Computed values

Compound; Space group; Functional; Result
BaZn2InSn; I-4m2; PET-MAD-S 1.6 (machine-learned potential); bulk modulus B_0 45 GPa
SnPb2ZnSeTe3; Pm; GGA-PBEsol; formation enthalpy -0.32 eV atom⁻¹
Cs2ZnSiTe4; I-42m; GGA-PBEsol; volume per atom 35.2 Å3/atom
Ag2NaAsSe4; I-4; r²SCAN; "ρ 4.765 g/cm^3; average nearest-neighbor distance 2.489 angstrom; a-axis lattice constant 5.981 angstrom; unit cell dimension c 12.27 angstrom; average distance from the Na site to its 4 nearest neighbors 2.803 angstrom"